Formula  Symmetry  Case  Functional  Remark  Result
HfTiGe2  Pmma  -  TPSS  -  density of states within about 0.2 eV of the Fermi level 0.469 states/eV per atom
CaCu2P2  I4/mmm, #139  -  PET-OMAD-S (machine-learned potential)  -  volume 15 Å³ per atom
cubic AlV2O4  -  -  LAK  -  computed band gap 0.0 eV
Sc3GaAlN5  I4mm, #107  -  r2SCAN  -  mean electron mass 0.28 electron masses
YScInN3  P3m1  -  PW91  doubtful  hole mass (harmonic mean over directions) 0.431 m_e
CaF2-type CoSi2  -  +1.5% biaxial strain parallel to (001), zero out-of-plane strain  PBE  -  mean distance to the nearest neighbour 2.343 Å; shortest distance from Si to its first shell of neighbours 2.343 Å; longest distance from Si to its first shell of neighbours 2.343 Å
NbWTiS6  -  2D sheet  PBE  -  work function 6.0 eV
Zn2SeTe  P3m1, #156  -  PBE+U  -  volume 26 Å³ per atom